Compound, Space group, Case, Method, Remark, Result
SiC, F-43m, "sodium interstitial at the Si-core 90-degree Shockley partial, Burgers vector 1/6⟨112⟩, line along ⟨110⟩, glide plane (111), core structure: glide set, with the double-period reconstruction, one defect per 12.3 Å of line", r2SCAN, this method missed its lab check in Si, "binding energy to the dislocation (positive if they attract, charge +1) 3.21 eV"
GaAs, F-43m, "N on As's site at the Ga core of the 90° Shockley partial, Burgers vector 1/6⟨112⟩, line along ⟨110⟩, glide plane (111), core structure: glide set, with the double-period reconstruction, one defect per 16.0 Å of line", r2SCAN, this method missed its lab check in Si, "binding energy to the dislocation (positive if they attract, charge 0) 0.59 eV"
Si, Fd-3m, "substitutional Cd on the Si site at the interstitial-type Frank partial dislocation, Burgers vector 1/3⟨111⟩, line along ⟨110⟩, fault plane (111), core structure: 5/7 ring, with every atom fourfold, one defect per 15.4 Å of line", HSE06 on r2SCAN geometries, the same calculation in r2SCAN missed its lab check, "binding energy to the dislocation (positive if they attract, Fermi level at mid-gap, charge 0 at the core and -1 in the bulk) 2.51 eV; binding energy to the dislocation (positive if they attract, charge 0) 2.61 eV"